We ran r2SCAN+rVV10 on orthorhombic CsLi2(NH2)3 (space group Cmcm) and found that its elastic modulus c11 is 40.3 GPa, its elastic modulus c12 is 15.0 GPa, its elastic modulus c13 is 14.3 GPa, its elastic modulus c22 is 36.1 GPa, its elastic modulus c23 is 13.7 GPa and its elastic modulus c33 is 50.5 GPa. We ran r2SCAN on monoclinic Cu-Al compound Cu7Al3 (space group C2/m) and found that its elastic modulus c11 is 261 GPa, its elastic modulus c12 is 114 GPa, its elastic modulus c13 is 70.8 GPa, its elastic modulus c22 is 197 GPa, its elastic modulus c23 is 134 GPa and its elastic modulus c33 is 240 GPa. We ran r2SCAN on cubic Gd-Ni-Ga compound Gd3Ni6Ga2 (space group Im-3m) and found that its elastic modulus c11 is 159 GPa, its elastic modulus c12 is 82.6 GPa and its elastic modulus c44 is 70.1 GPa. We ran r2SCAN on Sc5Ga2Te (space group I4/mcm) and found that its elastic modulus c11 is 139 GPa, its elastic modulus c12 is 37.4 GPa, its elastic modulus c13 is 58.3 GPa, its elastic modulus c33 is 97.0 GPa, its elastic modulus c44 is 52.5 GPa and its elastic modulus c66 is 46.2 GPa. We ran r2SCAN on BiNbSe (space group C2/m) and found that its elastic modulus c11 is 92.2 GPa, its elastic modulus c12 is 43.1 GPa, its elastic modulus c13 is 36.8 GPa, its elastic modulus c22 is 136 GPa, its elastic modulus c23 is 29.3 GPa and its elastic modulus c33 is 126 GPa. When monoclinic C10H10Cl4MnN2 (space group C2/c) is calculated with r2SCAN+rVV10, the elastic modulus c46 is -1.3 GPa. When NaLa(SeO3)2 (space group P21/c) is calculated with r2SCAN, the elastic modulus c11 is 97.6 GPa, the elastic modulus c12 is 25.9 GPa, the elastic modulus c13 is 39.4 GPa, the elastic modulus c22 is 107 GPa, the elastic modulus c23 is 34.0 GPa and the elastic modulus c33 is 92.4 GPa. When rhombohedral Ca6N2Se3 (space group R-3c) is calculated with r2SCAN, the elastic modulus c11 is 109 GPa, the elastic modulus c12 is 32.1 GPa, the elastic modulus c13 is 20.5 GPa, the elastic modulus c33 is 147 GPa, the elastic modulus c44 is 34.9 GPa and the elastic modulus c14 is 3.9 GPa.